Nb5Mo3 [P4/mmm], at 6 GPa; HSE; volume 16.3 Å³ per atom
Sc-Mn-Fe-Co compound ScMnFe₃Co [R3m]; r²SCAN+rVV10; volume 13.5 Å³ per atom
Rb₂AgBiCl₆ (rubidium silver bismuth chloride) [Fm-3m]; GGA-PBEsol; volume 29.9 Å³ per atom
Ba₂LaTaO₆ (barium lanthanum tantalum oxide) [R-3], +0.8% uniaxial strain along [1-100]; MACE-MPA-0 (machine-learned potential); volume 16.6 Å³ per atom
V2MoCr [Fm-3m]; BLYP; volume 13.9 Å³ per atom
Sc₃GaN (scandium gallium nitride) [Pm-3m]; r²SCAN; volume 16.7 Å³ per atom
CdTl₄Sb₄Te [R3m]; r²SCAN; volume 37.2 Å³ per atom
Ta2Fe2MoNi [C2/m]; r²SCAN; volume 13.9 Å³ per atom